DFT results

[vdW-DF-cx] α-stannous selenide: enthalpy of formation = -0.45 eV per atom; vs expt.: formation enthalpy = -88.7 kJ/mol (298.15 K)
[DFT-r2SCAN] BaHg(CO3)2 (P21/c): enthalpy of formation = -1.74 eV per atom
[r2SCAN+rVV10] VN4Br2 (I4/mmm): enthalpy of formation = -0.51 eV per atom
[DFT-r2SCAN] Ta2ReCoP2 (Pmc21): enthalpy of formation = -0.65 eV per atom
[DFT-r2SCAN] KMn3AsS2 (Immm): enthalpy of formation = -0.97 eV per atom
[DFT-r2SCAN] MnFe3Si2 (P-3m1): enthalpy of formation = -0.23 eV per atom
[DFT-PBE] LiTaW3B5 (P-1): enthalpy of formation = -0.42 eV per atom
[r2SCAN+rVV10] PbB2O3F2 (Pmn21): enthalpy of formation = -2.60 eV per atom
[r2SCAN+U] Mg4Co2GeO8 (I4/mmm): enthalpy of formation = -2.37 eV per atom
[DFT-r2SCAN] K2TiSiO5 (C2/m): enthalpy of formation = -2.79 eV per atom
[r2SCAN+rVV10] CsKBe2O3 (C2/m): enthalpy of formation = -2.30 eV per atom
[r2SCAN+rVV10] Na2PaF7 (C2/c): enthalpy of formation = -3.71 eV per atom